DFT results

1. an O vacancy with added 2 Cl near the interface of amorphous SiO2 on amorphous InGaZnO4 (model 2), 1.2 Å into the amorphous InGaZnO4 from interface 1: r²SCAN (remark: one site in one model; a metastable level in HSE06; includes a wider rearrangement of the stack; the same calculation in HSE06 missed its lab check) transition level above valence band of amorphous InGaZnO4 (+2/+1) 1.06 eV
2. nitrogen on the oxygen site with added fluorine near the interface of a-Al₂O₃ on a-InGaZnO₄, at a depth of 2.5 Å in amorphous InGaZnO₄ from interface 1: r²SCAN (remark: one site in one model; the glass itself may hold the carrier; includes a wider rearrangement of the stack; an unsure charge correction; the same calculation in HSE06 missed its lab check) transition level above valence band of amorphous InGaZnO4 (+1/-2) 0.99 eV
3. O vacancy decorated with 2 H atoms near the amorphous HfO₂/amorphous InGaZnO₄ interface, at a depth of 6.3 Å in amorphous InGaZnO₄ from interface 1: TASK (remark: one site in one model; a metastable level in HSE06; the glass itself may hold the carrier; the passivant doesn't stay bonded at the defect; includes a wider rearrangement of the stack; the same calculation in HSE06 missed its lab check) transition level above valence band of amorphous InGaZnO4 (+3/+2) 0.33 eV